First-principles data

Ba2LaTaO6 [R-3], +2% biaxial strain in the (0001) plane, other dimensions held / PET-OMat-S (machine-learned potential) / strain energy per atom: 11.36 meV/atom / average in-plane normal stress (+ tensile, − compressive): 5.200 GPa
CdZnW2O8 [P2], +3% uniaxial strain along [010], other dimensions held / PET-OMat-S (machine-learned potential) / strain energy per atom: 4.353 meV/atom / axial stress under uniaxial loading (tensile positive): 3.292 GPa
C₄GeSi₅ [Cm], (001) plane strained biaxially by +2.4%, remaining dimensions unchanged / PBEsol (remark: doubtful) / strain energy per atom: 15.31 meV/atom
dolomite-type BaB2TiO6 [R-3], +3% uniaxial strain along [0001], other dimensions held / SevenNet-0 (machine-learned potential) / strain energy per atom: 2.907 meV/atom / axial stress under uniaxial loading (tensile positive): 2.441 GPa
KLaO₆Ti₂ [Amm2], under +3.38% shear between [100] and [001] / MACE-MPA-0 (machine-learned potential) / strain energy per atom: 4.040 meV/atom / stress in shear: 3.134 GPa
Al₆NbTi [C2/m], (100) plane strained biaxially by -3.6%, remaining dimensions unchanged / PET-MAD-S 1.6 (machine-learned potential) / strain energy per atom: 39.35 meV/atom / average in-plane normal stress (+ tensile, − compressive): -12.40 GPa
Li₄NbO₄ [I4/m], +1.5% isotropic strain within the (001) plane / PET-OMAD-S (machine-learned potential) / strain energy per atom: 2.494 meV/atom / average in-plane normal stress (+ tensile, − compressive): 2.382 GPa
MgO₄Zn₃ [I-42m], -1.5% isotropic strain within the (100) plane / rigid-ion Morse (force field) / strain energy per atom: 1.363 meV/atom / average in-plane normal stress (+ tensile, − compressive): -1.283 GPa
HfGeTi2O8 [P2], +2.4% biaxial strain in the (001) plane / CHGNet 0.3.0+D3(BJ) (machine-learned potential) / strain energy per atom: 11.03 meV/atom / average in-plane normal stress (+ tensile, − compressive): 6.139 GPa
SeSn₃Te₂ [P-3m1], -1.5% isotropic strain within the (0001) plane / WC / strain energy per atom: 3.181 meV/atom / average in-plane normal stress (+ tensile, − compressive): -1.156 GPa
N₃Sc₂Y [I4/mmm], (001) plane strained biaxially by +2.4%, remaining dimensions unchanged / rev-vdW-DF2 / strain energy per atom: 18.58 meV/atom / average in-plane normal stress (+ tensile, − compressive): 9.300 GPa
Mo₂N₃W [P6₃/mmc], -0.8% isotropic strain within the (0001) plane / PET-OMat-S (machine-learned potential) / strain energy per atom: 2.678 meV/atom / average in-plane normal stress (+ tensile, − compressive): -5.413 GPa